Simulation summary

We ran r²SCAN+D4 on Y₂Te₃ [R3̄m] and found that its theoretical density is 5.32 g/cc.

When TaMoS₃ [P6₃22] is calculated with r2SCAN, the enthalpy of formation is -1.03 eV/atom.

We ran G0W0@r²SCAN on LiTlO2 [I41/amd] (against: TiO2) and found that its computed Eg^G₀W₀ is 1.33 eV.

When NiTi₂S₄ [P2/m] is calculated with r2SCAN, the theoretical density is 4.11 g/cc, the energy relative to competing phases is 18 meV per atom, the E_coh is 5.02 eV/atom and the DOS(EF) is 0.36 per eV per atom.

We ran r²SCAN+rVV10 on the (1 1 0) surface of Th₃UC₄ [P4/mmm] and found that its surface energy is 1.11 J/m2.

We ran r2SCAN on Co₂RhPt₂ [I4/mmm] and found that its theoretical density is 15.00 g/cc, its E_coh is 5.32 eV/atom and its DOS(EF) is 0.719 per eV per atom.

When the (10-1) surface of LiScHf4Zr15O39 [P1] is calculated with r2SCAN, the surface energy is 1.32 J/m2.

We ran r²SCAN+U on AlWO₄ [P2₁/c] and found that its shear modulus is 152 GPa and its Young's modulus E is 383 GPa.

When K₂BeF₄ [Pnma] is calculated with r2SCAN, the enthalpy of formation is -3.32 eV/atom.

When FeNiP₆ [Pn3̄] is calculated with r2SCAN, the net spin moment is 0.00 μ_B/atom.

We ran r2SCAN on Li₇Sr₈Mg₂MnGa₈Al₁₄N₃₁ [P1] and found that its B0 is 128 GPa.

We ran r²SCAN+rVV10 on Y₄PI₅ [C2/m] and found that its shear modulus is 21 GPa and its Young's modulus E is 53 GPa.